Simulation summary

MACE-MPA-0 (machine-learned potential) gives BaSr$_{2}$Sn$_{3}$O$_{9}$ in P-3m1, trigonal (remark: doubtful: the cell and its end members may not have kept one structure) a mixing energy relative to BaSnO$_{3}$ and SrSnO$_{3}$ in the Pm-3m structure of 0.791 meV atom⁻¹.